First-principles data

Calculations on monoclinic CoPtIr2Ge2Si6 (Pm) with PET-OMat-S (machine-learned potential) yield a shear modulus (VRH average) of 23.64 GPa, a Hill-averaged Young's modulus of 67.39 GPa, a highest Gamma-point phonon wavenumber of the calculated cell of 353.4 cm⁻¹, a CoIrGeSi3–PtIrGeSi3 mixing energy (R3m endmembers as reference) of 5.304 meV atom⁻¹, a polycrystalline Poisson's ratio ν (Hill average) of 0.425 and a polycrystalline longitudinal elastic wave velocity vl of 4.650 km/s.
With SevenNet-0 (machine-learned potential), we obtain for rhombohedral Cs2K2ZnBi2 (R-3m) a shear modulus (VRH average) of 2.08 GPa, a Hill-averaged Young's modulus of 5.63 GPa, an elastic tensor component C11 of 11.02 GPa, an elastic tensor component C12 of 2.80 GPa, an elastic tensor component C13 of 4.01 GPa and an elastic tensor component C33 of 16.16 GPa.
With MACE-MPA-0 (machine-learned potential), we obtain for Ga4AlP3As2 (R3m) a shear modulus (VRH average) of 40.95 GPa, a Hill-averaged Young's modulus of 104.9 GPa, an elastic tensor component C11 of 142.2 GPa, an elastic tensor component C12 of 53.16 GPa, an elastic tensor component C13 of 45.06 GPa and an elastic tensor component C33 of 146.2 GPa.
Calculations on tetragonal CaCuPtGe2 (I-4m2) with PET-OMAD-S (machine-learned potential) yield a shear modulus (VRH average) of 28.09 GPa, a Hill-averaged Young's modulus of 76.67 GPa, an elastic tensor component C11 of 142.3 GPa, an elastic tensor component C12 of 42.05 GPa, an elastic tensor component C13 of 86.13 GPa and an elastic tensor component C33 of 160.6 GPa.
Calculations on rhombohedral AuSnSb (R3) with MACE-MPA-0 (machine-learned potential) yield a shear modulus (VRH average) of 11.98 GPa, a Hill-averaged Young's modulus of 33.28 GPa, an elastic tensor component C11 of 57.42 GPa, an elastic tensor component C12 of 40.03 GPa, an elastic tensor component C13 of 48.15 GPa and an elastic tensor component C33 of 76.59 GPa.
With SevenNet-0 (machine-learned potential), we obtain for rhombohedral Hf5ZrVN7 (R3m) (remark: not the ground state) a shear modulus (VRH average) of 76.23 GPa, a Hill-averaged Young's modulus of 208.8 GPa, an elastic tensor component C11 of 358.9 GPa, an elastic tensor component C12 of 216.6 GPa, an elastic tensor component C13 of 224.7 GPa and an elastic tensor component C33 of 349.8 GPa.
With PET-OMAD-S (machine-learned potential), we obtain for rhombohedral YRhAl4Ge2 (R-3m) a shear modulus (VRH average) of 49.54 GPa, a Hill-averaged Young's modulus of 125.3 GPa, an elastic tensor component C11 of 156.1 GPa, an elastic tensor component C12 of 62.21 GPa, an elastic tensor component C13 of 53.54 GPa and an elastic tensor component C33 of 149.8 GPa.
Calculations on hexagonal Co4NiPd3 (P-6m2) with EAM (force field) yield a shear modulus (VRH average) of 51.86 GPa, a Hill-averaged Young's modulus of 140.9 GPa, an elastic tensor component C11 of 252.1 GPa, an elastic tensor component C12 of 150.9 GPa, an elastic tensor component C13 of 112.5 GPa and an elastic tensor component C33 of 248.1 GPa.
Calculations on trigonal Ti2Ta2AlC3 (P3m1) with MACE-MPA-0 (machine-learned potential) yield a shear modulus (VRH average) of 137.5 GPa, a Hill-averaged Young's modulus of 337.1 GPa, an elastic tensor component C11 of 431.3 GPa, an elastic tensor component C12 of 132.1 GPa, an elastic tensor component C13 of 111.5 GPa and an elastic tensor component C33 of 303.5 GPa.
Calculations on rhombohedral La2PtPd (R-3m) with PET-MAD-S 1.6 (machine-learned potential) yield a shear modulus (VRH average) of 20.44 GPa, a Hill-averaged Young's modulus of 55.42 GPa, an elastic tensor component C11 of 91.76 GPa, an elastic tensor component C12 of 48.84 GPa, an elastic tensor component C13 of 52.42 GPa and an elastic tensor component C33 of 85.02 GPa.
Calculations on wolframite-type magnesium molybdate with MACE-MPA-0+D3(BJ) (machine-learned potential) yield a shear modulus (VRH average) of 60.78 GPa, a Hill-averaged Young's modulus of 158.4 GPa and a polycrystalline Poisson's ratio ν (Hill average) of 0.303.
With PET-OMat-S (machine-learned potential), we obtain for triclinic CuAg3Zn2Sn2S8 (P1) a shear modulus (VRH average) of 17.96 GPa, a Hill-averaged Young's modulus of 48.46 GPa, a highest Gamma-point phonon wavenumber of the calculated cell of 335.6 cm⁻¹, a Cu2ZnSnS4–Ag2ZnSnS4 mixing energy (Pmc21 endmembers as reference) of 5.284 meV atom⁻¹, a polycrystalline Poisson's ratio ν (Hill average) of 0.349 and a polycrystalline longitudinal elastic wave velocity vl of 4.101 km/s.